When an oxygen substitutional on nitrogen (next to 1 Al and 5 Sc) in ordered Sc0.75Al0.25N [Cmmm, orthorhombic] (site fraction 1/16) is calculated with DFT-PBEsol, the a-axis lattice constant is 6.158 angstrom, the cell length b is 8.838 angstrom, the lattice parameter c is 3.087 angstrom, the average distance from the dopant site to its 6 nearest neighbors is 2.239 angstrom and the change in cell volume per atom is -0.290 %.

When an indium substitutional on cadmium in Y2CdS4 [I4_1/amd, tetragonal] (site fraction 1/4) is calculated with DFT-r2SCAN, the a-axis lattice constant is 7.967 angstrom, the lattice parameter c is 11.24 angstrom, the average distance from the dopant site to its 4 nearest neighbors is 2.583 angstrom and the change in cell volume per atom is 0.264 %.

When In2GaAlP4 [P-42m, tetragonal] is calculated with DFT-PBE, the a-axis lattice constant is 5.715 angstrom and the lattice parameter c is 5.752 angstrom.

We ran DFT-PBE on SrMgSeTe [R3m, rhombohedral] and found that its a-axis lattice constant is 4.333 angstrom, its lattice parameter c is 21.28 angstrom, its density is 4.585 g cm⁻³, its mean nearest-neighbour distance is 2.975 angstrom and its minimum interatomic distance is 2.915 angstrom.

When OsSbS [P2_1/c, monoclinic] is calculated with DFT-PBEsol, the a-axis lattice constant is 6.212 angstrom, the cell length b is 6.128 angstrom, the lattice parameter c is 6.214 angstrom, the density is 10.39 g cm⁻³, the mean nearest-neighbour distance is 2.416 angstrom and the lattice angle β of the conventional cell is 111.6 °. Measurements on it find a density of 10.35 g/cm³ (arsenopyrite type, 298 K, X-ray density).

We ran DFT-PBEsol on scandium tantalate [Cmmm, orthorhombic] and found that its a-axis lattice constant is 6.660 angstrom, its cell length b is 6.852 angstrom, its lattice parameter c is 3.112 angstrom, its density is 6.780 g cm⁻³, its mean nearest-neighbour distance is 1.997 angstrom and its avg. distance from Ta to its 6 NNs is 1.997 angstrom.

When C substituting for N in δ-WN [P-6m2] (1 in 18) is calculated with DFT-r2SCAN, the a-axis lattice constant is 2.867 angstrom, the lattice parameter c is 2.883 angstrom, the average distance from the dopant site to its 6 nearest neighbors is 2.179 angstrom and the change in cell volume per atom is 0.081 %.

We ran DFT-r2SCAN on SnSi4C3Ge2 [P3m1, trigonal] and found that its a-axis lattice constant is 3.488 angstrom and its lattice parameter c is 14.61 angstrom.